DFT results

Formula; Case; Method; Remark; Co 2p3/2 core-electron binding energy (CEBE) from EF on a scale anchored to one measured line [eV]
CoSi2(111) without adsorbates, its outer trilayer consisting of one Co plane between two Si planes; "surface Co atom (bonded to 7 Si, and to Hf of the adsorbate; 0.6 Å below the adsorbate-free surface's top heavy atom; one of 3 alike) beside reacted HfCl4 (split into Cl3Hf (on Co and Si) and Cl (on Co and Si)), coverage 0.91 per nm²"; PBEsol ΔSCF on r2SCAN+rVV10 geometries; "its lab check passed, but had no case like this; its calibration, in a metal, may not carry over; other products may be lower"; 778.48
clean Co(0001); "surface Co atom (bonded to 9 Co, and to F of the adsorbate; 0.1 Å above the adsorbate-free surface's top heavy atom; one of 3 alike) beside intact adsorbed MoF6, coverage 1.19 per nm²"; r2SCAN ΔSCF on r2SCAN+rVV10 geometries; "its lab check passed, but had no case like this; its calibration, in a metal, may not carry over; at best metastable, as a reacted form is lower; about the mean of a spin-split line"; 778.26